DFT results

FeO (C2/m, No. 12), gap: HSE06, wavelength: 589, thickness: 500 by an independent-particle absorption spectrum (r2SCAN+U, shifted to HSE06's gap) => calculated absorption onset offset E_onset − Eg 0.74 eV, refractive index at 589 nm 1.86, birefringence Δn at 589 nm 0.132 [expt.: FeO (Fm-3m): refractive index 2.32 (at 589 nm, approximate value)]
Co2B2O5 (C2, No. 5) by r²SCAN => magnetic moment 0.00 μ_B/atom
KBr3 (Pnma, No. 62) by r2SCAN+rVV10 => magnetic moment 0.00 μ_B/atom
In2Te3 (I-4, No. 82) by r2SCAN+rVV10 => magnetic moment 0.00 μ_B/atom